Simulation summary

Crystal, Symmetry, System, Theory, Remark, Result
monoclinic Ti2RbBr9, #13, substitutional vanadium on the Ti site, r2SCAN+rVV10 with HSE06 band edges, -, no. of unpaired e⁻ (charge +1) 0.00; no. of unpaired e⁻ (charge 0) 1; no. of unpaired e⁻ (charge -1) 2
orthorhombic Al4BaS7, #31, Ba self-interstitial, r2SCAN with HSE06 band edges, further charges may be stable, no. of unpaired e⁻ (charge +2) 0.00; no. of unpaired e⁻ (charge +1) 1
tetragonal ordered Cd0.75Zn0.25Te, #121, Cd self-interstitial, r2SCAN+rVV10 with HSE06 band edges, further charges may be stable, no. of unpaired e⁻ (charge +2) 0.00; no. of unpaired e⁻ (charge +1) 1; no. of unpaired e⁻ (charge 0) 0.00
orthorhombic Cs2Te3, #36, "substitutional Sb on the Te site, site 4a at 0 0.28 0.65", r2SCAN+rVV10 with HSE06 band edges, -, no. of unpaired e⁻ (charge +1) 0.00; no. of unpaired e⁻ (charge 0) 1; no. of unpaired e⁻ (charge -1) 0.00
monoclinic LaTaO4, P21/c, La vacancy, r2SCAN with HSE06 band edges, further charges may be stable, no. of unpaired e⁻ (charge +3) 0.00; no. of unpaired e⁻ (charge +2) 1; no. of unpaired e⁻ (charge -3) 0.00
monoclinic Cd2Si2AsP3, #5, P-on-Si antisite defect, r2SCAN with HSE06 band edges, -, no. of unpaired e⁻ (charge +1) 0.00; no. of unpaired e⁻ (charge 0) 1; no. of unpaired e⁻ (charge -1) 0.00
B-tantalum pentoxide, -, substitutional In on the Ta site, r2SCAN with HSE06 band edges, further charges may be stable, no. of unpaired e⁻ (charge 0) 0.00; no. of unpaired e⁻ (charge -1) 1; no. of unpaired e⁻ (charge -2) 0.00
2H-tungsten disulfide, -, substitutional Na on the W site, r2SCAN+rVV10 with HSE06 band edges, further charges may be stable, no. of unpaired e⁻ (charge 0) 1; no. of unpaired e⁻ (charge -2) 1